DFT results

crystal	symmetry	case	method	remark	result
SiICH₃ adsorbate on (021)-oriented C49 TiSi₂ terminated by its Si plane (lattice constants a < c < b)	-	-	RPBE//rev-vdW-DF2	the same calculation in rev-vdW-DF2 missed its lab check; some starts fell apart, so it may be short-lived	formation energy (against CH4(g), SiH4(g), HI(g) and H2(g)) -0.56 eV
SiH₃ adsorbed on a PtSi(011) slab (axes b < a < c), Si-terminated and precovered with 10.1 F per nm²	-	1.58 nm² cell	optB88-vdW//rev-vdW-DF2	the same calculation in rev-vdW-DF2 missed its lab check on clean surfaces; the surface itself rearranges; the layer rearranges into a lower form than its reference; an adsorbed state may be short-lived; may include a further rebuilding of the surface	formation energy (against SiH4(g) and H2(g)) -0.45 eV; change in adsorption energy from the clean surface (positive if weaker) 0.45 eV
Al(C2H5)3Br adsorbed on Al-terminated D023-ZrAl3(110)	-	-	RPBE//rev-vdW-DF2	the same calculation in rev-vdW-DF2 missed its lab check	formation energy (against Al(s), HBr(g), CH4(g) and H2(g)) 3.46 eV
CHC(CF3)(O)O adsorbed on Ir(100)	-	-	RPBE//rev-vdW-DF2	the same calculation in rev-vdW-DF2 missed its lab check	formation energy (against CH4(g), H2O(g), HF(g) and H2(g)) 7.16 eV
adsorbed CHCHCHCH on Al-terminated Ni₂Al₃(101̄1)	-	-	optB88-vdW//rev-vdW-DF2	the same calculation in rev-vdW-DF2 missed its lab check	formation energy (against CH4(g) and H2(g)) 3.67 eV
OOH adsorbed on the Rh(111) surface precovered with 6.0 × 10^14 Cl atoms/cm²	-	1.01 nm² cell	RPBE//rev-vdW-DF2	the same calculation in rev-vdW-DF2 missed its lab check on clean surfaces; an adsorbed state may be short-lived	formation energy (against H2O(g) and H2(g)) 4.15 eV
interstitial N₂ molecule in a-GaZnO with Ga:Zn = 2:1	-	mean over sites beside voids, Fermi level at the conduction band minimum, against N2 gas	HISS	a learned potential made the glass; not checked against measurements; without dispersion	formation energy (charge 0) 0.79 eV
oxygen vacancy near the Al₂SiO₅/GaN(0001) interface	-	1.1 Å into the amorphous Al2SiO5 from interface 2, the N face, (000-1), of GaN against Al2SiO5, at a site bonded to 2 Al + 1 Si, Fermi level at the VBM of GaN, against O2 molecules	r2SCAN	one site in one model; not checked against measurements	formation energy (charge +1) 4.42 eV; formation energy (charge 0) 5.70 eV
interstitial H in amorphous Sn-Zn oxide (Sn:Zn = 1:1)	-	mean over sites, Fermi level at the conduction band minimum, against ½H2	r2SCAN	a learned potential made the glass; not checked against measurements	formation energy (charge +1) -1.06 eV; formation energy (charge -1, counting only the hydride at -1) 1.37 eV
F_i in a-InGaZnO₄ (quench rate 270 K/ps)	-	at a site where it rests at charge -1 as a fluoride ion, with F bonded to In at 2.09 Å, In at 2.26 Å, Fermi level at the conduction band minimum, against ½F2	DD-PBE0	a learned potential made the glass; not checked against measurements; one site in one model	formation energy (charge -1) -4.14 eV
interstitial O near the interface of amorphous HfO2 on amorphous InGaZnO4	-	5.5 Å into the amorphous HfO2 from interface 2, bonded to 2 Hf + 1 O at charge +2, bonded to 3 Hf at charge -2, Fermi level at the VBM of amorphous InGaZnO4, against O2 molecules	HISS	one site in one model; not converged with the cell's size; not checked against measurements	formation energy (charge -2) 5.89 eV
CCHCHCHCHCC adsorbed on the Al/Cu-terminated (101) surface of θ-CuAl₂	-	-	RPBE//rev-vdW-DF2	the same calculation in rev-vdW-DF2 missed its lab check	formation energy (against CH4(g) and H2(g)) 11.89 eV
an N vacancy near the interface of amorphous Al2O3 on amorphous Si3N4	-	3.1 Å into the amorphous Si3N4 from interface 2, at a site bonded to 3 Si, Fermi level at the VBM of amorphous Si3N4, against N2 molecules	HSE06	one site in one model; the carrier is trapped on other atoms nearby; not checked against measurements	formation energy (charge +2) 1.01 eV
interstitial H near the SiO₂/GaN(11̄00) interface	-	0.1 Å into the amorphous SiO2 from interface 1, bonded to 1 O at charge +1, bonded to 1 Si at charge -1, Fermi level at the VBM of GaN, against H2 molecules	HISS	one site in one model; the H stays a proton, with its electrons on the stack's own atoms; not checked against measurements	formation energy (charge 0) 0.62 eV
CH₃CHOH adsorbed on C₂H₅-precovered Ru(0001) with 4.9 C₂H₅ per nm²	-	1.02 nm² cell	RPBE//rev-vdW-DF2	the same calculation in rev-vdW-DF2 missed its lab check on clean surfaces; the layer has a lower arrangement that the search missed; the search may have missed a lower arrangement of the layer	formation energy (against CH4(g), H2O(g) and H2(g)) 3.61 eV; change in adsorption energy from the clean surface (positive if weaker) 1.14 eV
SiF₃* on Si-terminated RhSi(011) (MnP prototype, b < a < c) at a preadsorbed Si coverage of 15.2 nm⁻²	-	1.58 nm² cell	optB88-vdW//rev-vdW-DF2	the same calculation in rev-vdW-DF2 missed its lab check on clean surfaces	formation energy (against HF(g), SiH4(g) and H2(g)) -4.70 eV; change in adsorption energy from the clean surface (positive if weaker) 0.28 eV
ruthenium monosilicide	Pm3̄m	neutral Si vacancy (VSi)	RPBE on r2SCAN geometries	not checked against measurements	formation energy (against bulk Si) 0.47 eV
SiH3SiHSiH3 adsorbed on Ni/Si-terminated NiSi(111) precovered with 2.6 PF3 per nm²	-	1.16 nm² cell	r2SCAN+rVV10//rev-vdW-DF2	the same calculation in rev-vdW-DF2 missed its lab check on clean surfaces	formation energy (against SiH4(g) and H2(g)) -0.99 eV; change in adsorption energy from the clean surface (positive if weaker) 0.24 eV
near-interface interstitial H atom in the pseudomorphic Al₀.₂₅Ga₀.₇₅As-on-GaAs(001) stack	-	5.7 Å into the GaAs from interface 1, bonded to 1 As + 1 Ga at charge +1, bonded to 1 Ga at charge -1, Fermi level at the VBM of GaAs, against H2 molecules	r2SCAN	one site in one model; not checked against measurements	formation energy (charge +1) 0.99 eV; formation energy (charge 0) 1.95 eV
interstitial H defect in the near-interface region of an amorphous Al₂O₃/monolayer MoS₂ stack	-	0.4 Å into the monolayer MoS2 from interface 2, bonded to 1 O at charge +1, bonded to 1 Al at charge -1, Fermi level at the VBM of monolayer MoS2, against H2 molecules	HISS	one site in one model; its depth differs with its charge; not checked against measurements	formation energy (charge +1) -2.16 eV
H interstitial near the SiO₂–Ge(001) interface	-	1.0 Å into the amorphous SiO2 from interface 2, bonded to 1 O at charge +1, bonded to 1 Ge at charge -1, Fermi level at the VBM of Ge, against H2 molecules	r2SCAN	one site in one model; the H stays a proton, with its electrons on the stack's own atoms; not checked against measurements	formation energy (charge 0) 1.05 eV
interstitial H near the Al₂O₃/In₀.₅Ga₀.₅As(110) interface	-	8.0 Å into the In0.5Ga0.5As from interface 2, the lower (110) face of In0.5Ga0.5As against Al2O3, bonded to 1 As at charge +1, bonded to 1 Ga at charge -1, Fermi level at the VBM of In0.5Ga0.5As, against H2 molecules	HSE06	one site in one model; not checked against measurements	formation energy (charge 0) 1.74 eV
interstitial C near the interface between nitrided SiO₂ and the polar faces of 4H-SiC	-	0.6 Å into the amorphous SiO2 from interface 2, the C face, (000-1), of 4H-SiC against nitrided SiO2, bonded to 1 C + 3 Si at charge +2, bonded to 1 C + 2 Si at charge -4, Fermi level at the VBM of 4H-SiC, against graphite	HSE06	one site in one model; its depth differs with its charge; not checked against measurements	formation energy (charge +2) 1.61 eV; formation energy (charge +1) 2.09 eV
hydrogen interstitial close to the amorphous ZrO₂/amorphous Al₂O₃ interface	-	1.6 Å into the amorphous ZrO2 from interface 2, bonded to 1 O at charge +1, bonded to 2 Zr at charge -1, Fermi level at the VBM of amorphous ZrO2, against H2 molecules	HSE06	one site in one model; the H stays a proton, with its electrons on the stack's own atoms; not checked against measurements	formation energy (charge 0) 1.89 eV